Computed values

EAM (force field) gives Zr8Au (I4/mmm) a c44 of 42.92 GPa, a Hill-averaged Poisson ratio of 0.379, an aggregate compressional wave velocity V_P of 4.175 km/s, a v_t (polycrystal) of 1.843 km/s and an elastic Debye temperature θ_D of 217.4 K.
PET-MAD-S 1.6 (machine-learned potential) predicts that TiMo3Ga2C2 (P3m1, trigonal) has a c44 of 110.3 GPa, a Hill-averaged Poisson ratio of 0.287, an aggregate compressional wave velocity V_P of 5.845 km/s, a v_t (polycrystal) of 3.193 km/s and an elastic Debye temperature θ_D of 447.3 K.